* RbPaS3 (Pm-3m, cubic), rubidium monovacancy: DFT-HSE06 (remark: further charges may be stable) transition level above valence band (+1/-1) 0.11 eV, transition level below conduction band (+1/-1) 2.02 eV
* HfW2O8 (P213), O vacancy, site 4a at 0.48 0.48 0.48: DFT-HSE06 transition level above valence band (+2/+1) 3.67 eV, transition level below conduction band (+2/+1) 1.77 eV, transition level above valence band (+1/0) 4.76 eV, transition level below conduction band (+1/0) 0.68 eV
* ordered Hf0.5Zr0.5O2 (Pc, monoclinic), lanthanum-carbon pair (La_Zr–C_O), alloy with ordered site occupancy: DFT-HSE06 transition level above valence band (+1/0) 3.20 eV, transition level below conduction band (+1/0) 2.39 eV, transition level above valence band (0/-1) 3.25 eV, transition level below conduction band (0/-1) 2.33 eV, transition level above valence band (-1/-3) 3.74 eV, transition level below conduction band (-1/-3) 1.84 eV
* W3Te2Se4 (P-6m2), Cr on W's site, site 1a at 0 0 0: r²SCAN+rVV10 with HSE06 band edges (remark: further charges may be stable) transition level above valence band (+1/0) 0.23 eV, transition level below conduction band (+1/0) 0.86 eV, transition level above valence band (0/-1) 0.87 eV, transition level below conduction band (0/-1) 0.22 eV